Computed values

Within r2SCAN+rVV10//rev-vdW-DF2, breakdown of RhCl(CO)2* into RhCl(CO)* and CO* on an Rh(211) surface carrying a preadsorbed Cl layer of 5.6 atoms per nm² (1.07 nm² cell) (remark: the same calculation in rev-vdW-DF2 missed its lab check on clean surfaces' barriers; the layer rearranges into a higher form than its reference, and a lower one may exist; any barrier to entering the layer is left out; the slab's lower magnetic state isn't used) is found to have an ETS relative to the gas-phase reactant of -3.33 eV.
an asymmetric Σ3 (441)/(225) grain boundary with a [1-10] tilt axis in bcc Ta was studied in PBEsol with spin–orbit coupling + Landauer transport (remark: the same calculation in r2SCAN missed its lab check; may include another fault beside the boundary; a lower structure may exist; may depend on the cell's size), where its RA product equals 1.11 fΩ m², its ⟨R⟩ for electrons impinging from the (441) grain equals 66.0 %, its ⟨R⟩ for electrons impinging from the (225) grain equals 66.4 % and its Landauer G/A equals 0.5958 ×10¹⁵ S/m².
An added Si atom (bonded to 3 N at 1.78 to 1.86 Å and 2 O at 1.83 to 1.86 Å; in the electrode's outer plane that the polarization points towards) at Si on Ti's site (in the electrode's outer plane that the polarization points towards) in a stack of orthorhombic-phase Hf0.5Zr0.5O2 with TiN(111) top and bottom electrodes and 5.6 O atoms added per nm² was studied in LAK ΔSCF on r2SCAN geometries (remark: atoms' shifts narrowly missed their lab check; one small model of the interface; the oxide has a head-to-head domain wall; the oxide's binding energies are probably too high), where its Si 2p BE (vs. EF, calibrated to one measured line) equals 102.53 eV.
Within r2SCAN on HSE06 geometries, boron-site cobalt (Co_B) in cubic boron nitride (charge +1, spin 1/2, about Cs symmetry, nucleus: N with 3 B at 1.52 to 1.57 Å and 1 Co at 1.74 Å, 1.74 Å from the atom with the most spin) (remark: in a test radical the isotropic part was over 25% off the all-electron value) is found to have a ¹⁴N isotropic hyperfine coupling constant of 10.4 MHz and a nitrogen-14 anisotropic hyperfine parameter (A∥ − a)/2 of 7.58 MHz.